Calculated properties

Formula; Space group; System; Functional; Remark; Result
zinc-blende GaAs; -; substitutional Sn on the Ga site next to a vacant As site, total magnetic moment 1 μB for q = +1 and 0 μB for q = 0, metastable configuration at q = +1; HSE06 hybrid DFT; "one charge is never the lowest (negative U); such barriers missed their lab check, and real ones can be far lower"; "Marcus capture barrier (electron capture at charge +1) 0.13 eV; Marcus capture barrier (hole capture at charge 0) 0.00 eV"
non-crystalline ZrO2 layer over a non-crystalline SiO2 underlayer; -; "O atom (bonded to 3 Zr at 2.03 to 2.22 Å; 1.6 Å from the defect's centre; 1.9 Å into the amorphous ZrO2 from the interface) at an O vacancy (charge +2; 2.8 Å into the amorphous ZrO2 from the interface) in a stack"; r2SCAN ΔSCF on HSE06 geometries; "atoms' shifts narrowly missed their lab check; one small model of the interface; includes a wider rearrangement of the stack; atoms move off their sites"; core-level O 1s binding-energy shift (relative to the same atom without the defect) 0.39 eV
m-HfO2; -; substitutional S on the O site next to Cu at an interstitial site, charge +2, spin 1/2, on the O site with 3 Hf at a mean 2.08 Å, about C1 symmetry, nucleus: Hf with 7 O at 2.04 to 2.20 Å, 3.0 Å from the atom with the most spin; PBEsol on HSE06 geometries; "hardly checked against measurements for such a metal; the isotropic part lacks core polarization"; "isotropic ¹⁷⁷Hf hyperfine coupling a -3.24 MHz; axial ¹⁷⁷Hf hyperfine coupling b (A∥ = a + 2b) 0.41 MHz"
4H-SiC; -; substitutional Al on the Si site next to substitutional Sc on the Si site, lowest-energy configuration for each charge state; DD-r2SCAN; "the pair may not be bound; not checked against measurements"; "lowest principal value of the elastic dipole (positive if it expands the crystal) (charge -2, Fermi level at the valence band top) 19.0 eV; middle principal value of the elastic dipole (positive if it expands the crystal) (charge -2, Fermi level at the valence band top) 20.3 eV; highest principal value of the elastic dipole (positive if it expands the crystal) (charge -2, Fermi level at the valence band top) 22.0 eV"
Si0.5Ge0.5(100)-(2×1), with one H on each dimer atom; -; "N atom (in C6H18N3Sn; bonded to 2 C and Sn; one of 3 alike) of the adsorbed product of the step Si-H* + Sn(NMe2)4 → Si-Sn(NMe2)3* + HNMe2, coverage 0.82 per nm²"; r2SCAN on r2SCAN+rVV10 geometries; "one random arrangement of the alloy; the product may have lower forms"; "Bader charge of N (ground state) -1.27 e; Bader charge of N (with the core hole, counting its charge) -1.19 e; adsorbate's gain of Bader electrons with the core hole (which overstates the charge transfer) 0.30"
1L MoS2 with 1.4 Cl_S substitutions per nm²; -; recoil ejection of Cl from the surface, Cl knocked outward at 0° to the surface normal, no atom higher, 3 Cl-Mo bonds to the substrate, 1.40 nm² supercell at 0 K; PBEsol on r2SCAN geometries; not checked against measurements; frozen-atom removal energy (to take neutral Cl far away with every atom frozen) 3.47 eV
sapphire (Al2O3); -; substitutional C on the O site next to substitutional F on the O site, charge 0, spin 1/2, about C1 symmetry, nucleus: Al with 4 O at 1.82 to 2.08 Å and 1 C at 1.97 Å, 1.97 Å from the atom with the most spin; DD-PBE0 on HSE06 geometries; -; "quadrupole coupling eQVzz/h of ²⁷Al -11.8 MHz; net spin on the atom (in its Voronoi cell) 0.041 electrons"
gas-phase proton-transfer ligand exchange between Co(acac)2 and CH3OH forming Co(CH3O)(acac) + Hacac; -; Hacac: acetylacetone (enol), acac: acetylacetonate; ωB97X-D3(BJ); -; "H-O distance (new bond in the second product) 1.01 Å; H-O Mayer bond order (new bond in the second product) 0.86"
monoclinic ZrO2; P21/c; Al on Zr's site next to Ta on Zr's site, charge +1, spin 1/2, about C1 symmetry, nucleus: Zr with 7 O at 2.04 to 2.36 Å, 2.36 Å from the atom with the most spin; DD-PBE0 on HSE06 geometries; "a lower, rearranged state exists; the isotropic part lacks core polarization"; axial ⁹¹Zr hyperfine coupling b (A∥ = a + 2b) 0.57 MHz
amorphous In-Ga-O with In:Ga = 3:1; -; "Ga atom (bonded to 4 O; 3.90 Å from the defect) at an O vacancy holding two H (charge +2; as one H on metal and a hydroxyl; the missing O was bonded to 3 In and 1 Ga; nearest metals In at 2.1 Å, Ga at 2.2 Å, In at 2.2 Å, In at 2.5 Å and In at 3.4 Å)"; r2SCAN meta-GGA; "not checked against measurements; a learned potential made the glass; without the cell's charged background, about 0.2 eV higher per unit of positive charge; with the core hole its sign may differ"; "initial-state Ga 1s binding-energy shift (relative to its element's mean in the defect-free film) 0.18 eV; initial-state Ga 1s binding-energy shift (relative to the same atom without the defect) 0.24 eV"
2H-WS2; P63/mmc; substitutional N on the S site next to substitutional Nb on the W site, 2H polytype, at the measured lattice, charge 0, Cs symmetry, local vibrational mode: the 2nd highest of 5; HSE06 hybrid DFT; -; harmonic wavenumber 598 cm-1
bare GeO2 rutile (110); -; "etch step *Ge + *OH + HCl(g) → *Ge-Cl + H2O(g) (HCl turning OH into H2O; once the site has reacted with 1 HCl), 1.07 nm² surface cell"; r2SCAN+rVV10; "not checked against measurements; a better way to the gas may need less; sensitive to the slab's thickness"; overall barrier (largest rise from any state to a later one, desorption included) 2.28 eV
near-interface V_Si at SiO2/relaxed Si0.5Ge0.5(001); -; 4.9 Å deep in Si0.5Ge0.5 from interface 2, site coordinated by 2 Ge and 2 Si; HISS; "one site in one model; the defect moves or rebonds away from this site; its rebonding leaves an atom further out short of a bond; the same calculation in HSE06 missed its lab check"; transition level above valence band of Si0.5Ge0.5 (0/-2) 0.34 eV
zinc-blende InAs; -; substitutional La on the In site, charge state 0, 1×10²⁰ defects per cm³; r2SCAN + T-matrix and Boltzmann transport; "this method missed its lab check; the host's gap nearly or wholly closes in this functional"; "mean phonon-defect scattering rate (0.5 THz) 1.0 ns⁻¹; mean phonon-defect scattering rate (1 THz) 220 ns⁻¹; mean phonon-defect scattering rate (1.5 THz) 71 ns⁻¹; mean phonon-defect scattering rate (2 THz) 40 ns⁻¹"
beta-Si3N4; P63/m; substitutional Mg on the Si site next to antisite Si on the N sublattice, N site, CN = 3 (Si), d_avg = 1.74 Å, M = 0 μB (q = -1), 1 μB (q = -2), metastable at q = -1; HSE06 hybrid DFT; -; "transition level above valence band (-1/-2) 3.90 eV; transition level below conduction band (-1/-2) 1.87 eV"
O vacancy in the vicinity of the a-Al2O3/a-HfO2 interface; -; distance to interface 1 = 3.0 Å, in a-HfO2, Hf coordination number 3; r2SCAN meta-GGA; "one site in one model; not converged with the cell's size; a lower structure may be missing; the same calculation in HSE06 missed its lab check"; transition level above valence band of amorphous HfO2 (+2/0) 3.22 eV